harmonic transition-state theory on RPBE//rev-vdW-DF2 run on elementary step IrF* → Ir* + F* on Ir(211) in the presence of 5.5 preadsorbed H* per nm², 1.09 nm² cell finished: decadic logarithm of the forward rate coefficient in s⁻¹ at 200 °C = 0.2, decadic logarithm of the forward rate coefficient in s⁻¹ at 300 °C = 2.3, decadic logarithm of the forward rate coefficient in s⁻¹ at 400 °C = 3.8, log10 of the reverse rate constant in s⁻¹ at 300 °C, per site at unit coverages = 12.3
r2SCAN+rVV10 run on SiOCH model surface of methylated a-SiO2 (2.8 Si-CH3/nm², 1.4 OH/nm²), reaction [C8H17O3P]H* + RuO4 → [C8H17O3P]ORuO2(OH)* at a full inhibitor layer of octylphosphonic acid (bound by OctPO3H2 + OH* → PC8H18O3* + H2O; 0.7 per nm²), 1.45 nm² cell (remark: one patch of a glass that a learned potential made; the slab may have a lower form) finished: reacting H···O separation at the transition state = 1.22 Å, reacting C···O separation at the transition state = 2.60 Å, reacting C···H separation at the transition state = 1.36 Å